hydroxylated α-cristobalite SiO₂(101) (single silanols, 4.9 OH/nm²), band of the rock of CH3 bonded to C (the 3rd highest in wavenumber of 5 such; one mode per cell) at the reacting site after the step O-HfCl3* + tBuOH → O-HfCl2(OtBu)* + HCl (earlier: HfCl4 binds at O-H and loses Cl as HCl), in-plane cell area of 1.6 nm² by GGA-PBEsol (remark: such values missed their lab check in r2SCAN+rVV10; the product may have lower forms) => harmonic wavenumber 912 cm-1